{"formula": "SnPb₂CGe₂", "sg": "#119", "xc": "PET-OMat-S (machine-learned potential)", "mean atomic volume [Å³ per atom]": 27.3}
{"formula": "ordered Cd₀.₆Zn₀.₄S₀.₆Se₀.₄", "sg": "#8", "xc": "PBEsol", "electron effective mass m* [mₑ]": 0.10}
{"formula": "ordered Hf₀.₅Zr₀.₅O₂", "sg": "#4", "case": "+3% biaxial strain parallel to (010)", "xc": "PBEsol", "mean atomic volume [Å³ per atom]": 11.5}
{"formula": "zinc blende InP", "case": "uniaxial [111] strain of +1%", "xc": "PET-MAD-S 1.6+D3(BJ) (machine-learned potential)", "energy difference ΔE with respect to the unstrained lattice [meV per atom]": 0.852, "σ (uniaxial, tension positive) [GPa]": 1.047}
{"formula": "TiIrO4", "sg": "Cmmm", "xc": "MACE-MPA-0 (machine-learned potential)", "formation energy per atom [eV per atom]": -1.95}
{"formula": "strontium titanium ruthenium oxide Sr₂TiRuO₆", "sg": "#87", "case": "+1% biaxial strain parallel to (100)", "xc": "PBE", "mean atomic volume [Å³ per atom]": 12.4}
{"formula": "GeTiO₄", "sg": "#150", "xc": "MACE-MPA-0 (machine-learned potential)", "mean atomic volume [Å³ per atom]": 20.2}
{"formula": "Sn2SSe", "sg": "Pmn21", "case": "+0.5% uniaxial strain along [001]", "xc": "rev-vdW-DF2", "reciprocal of the direction-averaged inverse hole effective mass [mₑ]": 0.250, "energy difference ΔE with respect to the unstrained lattice [meV per atom]": 0.041, "σ (uniaxial, tension positive) [GPa]": 0.105}
{"formula": "monoclinic ZnWO₄", "case": "-1% biaxial strain parallel to (100)", "xc": "PBE", "longest center-to-vertex distance in the W coordination polyhedron [angstrom]": 2.146, "strain along the (100) plane normal [%]": 0.949}
{"formula": "Ba₂SI₂", "sg": "#72", "case": "uniaxial [010] strain of -3%", "xc": "PBE+D3", "theoretical lowest direct bandgap [eV]": 2.903}
{"formula": "ordered Na₀.₅Li₀.₅CuSe", "sg": "#99", "case": "uniaxial [001] strain of +1.5%", "xc": "MACE-MPA-0 (machine-learned potential)", "energy difference ΔE with respect to the unstrained lattice [meV per atom]": 0.246, "σ (uniaxial, tension positive) [GPa]": 0.266}
{"formula": "Sb4S3Se3", "sg": "Pm", "xc": "r2SCAN+D3(BJ)", "formation energy per atom [eV per atom]": -0.33}
{"formula": "HfSi₂Ge₃", "sg": "#119", "xc": "MACE-MPA-0 (machine-learned potential)", "remark": "doubtful: it relaxed to a cell whose proportions differ from the given one's by over 8%", "elastic tensor component C44 [GPa]": 5.12}
{"formula": "tin zinc oxide SnZn₃O₄", "sg": "#156", "xc": "SevenNet-l3i5 (machine-learned potential)", "remark": "without LO-TO splitting", "highest-frequency Γ mode without LO–TO splitting [cm^-1]": 540}
{"formula": "Ge8S2Se5Te", "sg": "Pm", "case": "+2% uniaxial strain along [100]", "xc": "LDA", "electron effective mass m* [mₑ]": 0.25}
{"formula": "ordered W₀.₅Mo₀.₅Te₀.₅Se₁.₅", "sg": "#1", "case": "uniaxial [001] strain of +2%", "xc": "LDA", "theoretical lowest direct bandgap [eV]": 1.087}
{"formula": "RbZr2PCl6", "sg": "P4/mmm", "xc": "PET-OMat-S (machine-learned potential)", "elastic tensor component C11 [GPa]": 85.20, "elastic tensor component C12 [GPa]": 10.92, "elastic tensor component C13 [GPa]": 14.32, "elastic tensor component C33 [GPa]": 78.72, "elastic tensor component C44 [GPa]": -0.11}
{"formula": "HfWCrC3", "sg": "P3m1", "xc": "PBE", "formation energy per atom [eV per atom]": -0.25}
{"formula": "HfVSiGe", "sg": "#25", "case": "+3.6% (001) biaxial strain, out-of-plane dimension fixed", "xc": "PBEsol", "mean nearest-neighbor separation [angstrom]": 2.683, "shortest center-to-vertex distance in the Hf coordination polyhedron [angstrom]": 2.906, "longest center-to-vertex distance in the Hf coordination polyhedron [angstrom]": 3.068}
{"formula": "cadmium tin oxide CdSnO₃", "sg": "#155", "case": "-0.8% biaxial strain parallel to (112̄0)", "xc": "PBE", "electron effective mass m* [mₑ]": 0.15}
{"formula": "ordered Ba₀.₅Ca₀.₅ZrO₃", "sg": "#123", "xc": "PBE+rVV10L", "theoretical lowest direct bandgap [eV]": 3.519}
{"formula": "tantalum platinum germanide TaPtGe", "sg": "#129", "case": "at 2 gigapascals", "xc": "PBEsol", "theoretical E_g [eV]": 0.00}
{"formula": "HgCd₂S₂Se", "sg": "#44", "xc": "HSE06@PBE", "theoretical E_g [eV]": 1.13}
{"formula": "ordered Sr₀.₅Ca₀.₅CuO₂", "sg": "#139", "case": "-1% biaxial strain parallel to (001)", "xc": "CHGNet 0.3.0 (machine-learned potential)", "mean atomic volume [Å³ per atom]": 12.7}
{"formula": "AgNi", "sg": "P4/mmm", "case": "-2.4% uniaxial strain along [001]", "xc": "PBEsol", "electronic DOS in a window of about ±0.2 eV centered on the Fermi energy [states/eV per atom]": 1.421, "Fermi velocity averaged over the Fermi surface [10⁵ m/s]": 2.576, "spin polarisation of the electronic states near the Fermi level [%]": -58.81, "highest spin moment of any atom [μB]": 0.299, "energy difference ΔE with respect to the unstrained lattice [meV per atom]": 1.651, "σ (uniaxial, tension positive) [GPa]": -1.399}
{"formula": "CrNb₂CN₂", "sg": "#71", "xc": "PBEsol", "longest center-to-vertex distance in the N coordination polyhedron [angstrom]": 2.274}
{"formula": "Ge₉Si₂C₅", "sg": "#6", "xc": "PET-MAD-S 1.6 (machine-learned potential)", "formation energy per atom [eV per atom]": 0.64}
{"formula": "silver indium iodide AgInI₂", "sg": "#140", "xc": "HSE06@PBE", "theoretical lowest direct bandgap [eV]": 1.274}
{"formula": "ruthenium nickel silicide RuNiSi₄", "sg": "#166", "case": "at 5 gigapascals", "xc": "PBEsol", "ΔV/V [%]": -2.787}
{"formula": "Rb3Co2Ta3O12", "sg": "P-62m", "xc": "PBE+U", "highest spin moment of any atom [μB]": 2.860}
{"formula": "tantalum oxide Ta₂O₅", "sg": "#59", "xc": "PBEsol", "unit-cell edge length a [angstrom]": 3.845, "cell length b [angstrom]": 13.02, "c [angstrom]": 3.867, "theoretical density [g/cc]": 7.584, "mean nearest-neighbor separation [angstrom]": 1.931, "shortest center-to-vertex distance in the Ta coordination polyhedron [angstrom]": 1.903, "experimental value": "Ta2O5 (tetragonal (high)): density 8.5 g/cm³"}
{"formula": "Rb₂Cs₂PI", "sg": "#166", "xc": "PBE", "formation energy per atom [eV per atom]": -0.67}